Computed values

Compound & Symmetry & Case & Theory & Remark & ΔE_sub [eV] \\
\hline
CoNiSi₄ & P4/mmm, #123 & point defect Au_{Ni}, sublattice concentration 1/4 & GGA-PBEsol & - & 2.29 \\
Hf₄CN₂ & I4̄m2, #119 & point defect Sn_{Hf} (4-fold site), sublattice concentration 1/20 & LDA & doubtful: it includes the strain energy of another functional's geometry & 3.90 \\
SrZn2P2 & P-3m1 & As substituting for P, 1 in 12 & GGA-PBEsol & - & 0.16 \\
TiN (titanium nitride) & - & point defect Mn_{Ti}, sublattice concentration 1/16 & SevenNet-l3i5 (machine-learned potential) & - & 3.25 \\
LaLuF₆ & P2/m, #10 & point defect Hf_{La}, sublattice concentration 1/4 & GGA-PBE & doubtful: it includes the strain energy of another functional's geometry & 3.77 \\
MgZnO2 & P4/mmm & La substituting for Mg, 1 in 8 & PET-OMat-S (machine-learned potential) & - & 1.06 \\
Sc₃AlN₄ & I4/mmm, #139 & point defect C_{N} (next to 1 Al and 5 Sc), sublattice concentration 1/16 & MACE-MPA-0+D3(BJ) (machine-learned potential) & - & 3.64 \\
antifluorite magnesium germanide & - & point defect Cu_{Mg}, sublattice concentration 1/32 & r²SCAN & doubtful & 1.30 \\
PtSnS & P2₁3, #198 & point defect N_{S}, sublattice concentration 1/8 & PET-OMat-S (machine-learned potential) & - & 3.12 \\
cubic Laves phase MgZn₂ & - & point defect Ga_{Zn}, sublattice concentration 1/16 & PET-OMat-S (machine-learned potential) & - & 0.24 \\
SnGeSi2O8 & Immm & Sb substituting for Sn, 1 in 4 & PET-OMat-S (machine-learned potential) & - & 0.97 \\
Si₂GeSn & R3m, #160 & point defect Al_{Si} (next to 1 Ge and 3 Sn), sublattice concentration 1/14 & LDA & - & 0.48 \\
Cd₂SSe & P4/nmm, #129 & point defect Cl_{S}, sublattice concentration 1/8 & PET-OMat-S (machine-learned potential) & doubtful: it includes the strain energy of another functional's geometry & -1.08 \\
Ga₄Al₄As₃Sb₅ & P1, #1 & point defect Te_{Sb} (site 5 of 5), sublattice concentration 1/10 & PBE+D3(BJ) & doubtful: it includes the strain energy of another functional's geometry & 0.03 \\
Mg4TeSe3 & R3m & As substituting for Se (site 1 of 3), under -3% of biaxial strain in the (0001) plane (on the ordered crystal's own axes), 1 in 12 & PBE+D3(BJ) & doubtful: it includes the strain energy of another functional's geometry & 2.73 \\
Hg₂SSe & P3m1, #156 & point defect Cd_{Hg} (site 3 of 6), sublattice concentration 1/18 & PBE+D3(BJ) & doubtful: it includes the strain energy of another functional's geometry & -0.86 \\